DFT results

[PET-OMat-S (machine-learned potential)] HfZrFe₇ in Cm, superlattice period 1 + 1: elastic Debye temperature = 328.4 K
[PET-OMAD-S (machine-learned potential)] Nb₃V₃Ru₂ in Amm2, superlattice period 1 + 1: elastic Debye temperature = 387.6 K
[HSE06] LaFeGe in P4/nmm: elastic Debye temperature = 261.9 K
[PBEsol] MgZnS₂ in P3m1, superlattice period 2 + 2: elastic Debye temperature = 335.6 K
[PET-OMat-S (machine-learned potential)] PtPdNiAl in Pmmm: elastic Debye temperature = 345.6 K
[HSE06] NbMo₂Al in P4/mmm: elastic Debye temperature = 393.9 K
[MACE-MPA-0 (machine-learned potential)] CoNi4Ir7 in Cmmm: elastic Debye temperature = 399.4 K
[r²SCAN] osmium dinitride (OsN₂) in Pnnm: elastic Debye temperature = 674.2 K